Formula & Space group & System & Functional & WGP ER (λ = 359 nm) [dB] & Wire-grid transmittance T at λ = 359 nm [%] \\
\hline
tetragonal Ca$_4$Nd$_2$Pb$_2$CO & P4/mmm, #123 & gap: HSE06, wavelength: 359, period: 100, width: 30, height: 150 & Meep, on r2SCAN & 33.9 & 64 \\